Calculated properties

* β-LaSc3B4O12 (R32), -3% uniaxial strain along [1-100]: r2SCAN+rVV10 calculated energy band gap 4.95 eV